Calculated properties

Calculations on AlI3 on Al/Ir-terminated IrAl(110) in the presence of preadsorbed iridium (15.6 × 10¹⁴ atoms/cm²) (cell cross-section 1.02 nm^2) with rev-vdW-DF2 (remark: a bond is so stretched that an adsorbate may be little more than its pieces; an adsorbed state may be short-lived; it may split as it lands) yield a shortest bond from adsorbate Al to surface Ir of 2.38 Å, a shortest bond from adsorbate I to surface Ir of 2.68 Å and a longest Al-I bond length within the adsorbate of 2.67 Å.